HISS run on K2Li2ThS4 (C2/m), (010) surface, 8.2 Å film (remark: doubtful: it includes the strain energy of another functional's geometry) finished: surface energy = 0.75 J/m2
HSE06 hybrid DFT run on Ag4Hg2SiGeS2Te6 (Cm) finished: density = 6.089 g/cm³, mean distance to the nearest neighbour = 2.484 Å, lattice constant a = 12.12 Å, lattice constant b = 8.719 Å, lattice constant c = 9.102 Å, β of the conventional cell = 91.67 °
SG4 run on BeZn3S2Se2 (R3m) (remark: doubtful: it includes the strain energy of another functional's geometry) finished: formation energy = -0.70 eV/atom
HSEsol run on BaAuSbTe3 (P2_1/m), (010) surface, 4.4 Å thick finished: electron affinity = 3.60 eV
HSE06 hybrid DFT run on ScZrZn2, (010)-oriented slab, ~14 Å slab cut parallel to {110} of the cubic parent structure, with Lu occupying the outermost Sc sites finished: density of states within about 0.2 eV of the Fermi level = 0.545 states/eV per atom
optB86b-vdW run on FePt2Ni (P4/mmm) finished: density of states within about 0.4 eV of the Fermi level = 1.005 states/eV per atom, spin polarisation near the Fermi level = -49.89 %, largest spin moment on one atom = 3.073 μB
MGGAC run on CsCo2P2 (I4/mmm), (100) surface, 7.3 Å thick finished: density of states within about 0.2 eV of the Fermi level = 0.332 states/eV per atom, spin polarisation near the Fermi level = -16.31 %, largest spin moment on one atom = 1.377 μB
SOGGA run on MgZrSb (P4/nmm), (100) surface, 10.8 Å thick finished: density of states within about 0.2 eV of the Fermi level = 0.512 states/eV per atom
r2SCAN meta-GGA run on MgBe2Te3 (Cc), Ga incorporated on the Be sublattice (site 1 of 2), 1 of 12 replaced finished: substitution energy = 1.25 eV
GGA-PBEsol run on Ti5Si4 (P4_12_12), Sb incorporated on the Si sublattice (site 2 of 2), 1 of 16 replaced finished: density of states within about 0.4 eV of the Fermi level = 0.605 states/eV per atom
optB86b-vdW run on HfTaFe4 (F-43m), neutral Ta vacancy, 24-atom cell finished: density of states within about 0.4 eV of the Fermi level = 1.007 states/eV per atom, spin polarisation near the Fermi level = -7.57 %, largest spin moment on one atom = 1.860 μB
r2SCAN meta-GGA run on Ca2MgPt4Al3 (P-4m2), In substituting for Mg, 1 in 4 finished: density of states within about 0.4 eV of the Fermi level = 0.451 states/eV per atom